DFT results

Nd2MnIr2 in C2/m / PET-OMat-S (machine-learned potential) (remark: doubtful) / ΔE$_{f}$ -0.51 eV per atom
Co$_{3}$AlS$_{4}$ in I$\bar{4}$2m / PBEsol / ΔE$_{f}$ -0.50 eV per atom
SnCl$_{3}$Br in Pmn2$_{1}$ / PET-MAD-S 1.6+D3(BJ) (machine-learned potential) / ΔE$_{f}$ -1.13 eV per atom
C$_{6}$H$_{12}$N$_{2}$Te$_{4}$ in P$\bar{1}$ / PBEsol+D3(BJ) / hole conductivity effective mass (directional harmonic mean) 0.786 mₑ / shear modulus (VRH average) 9.51 GPa / E$_{Hill}$ 24.95 GPa / polycrystalline Poisson's ratio ν (Hill average) 0.311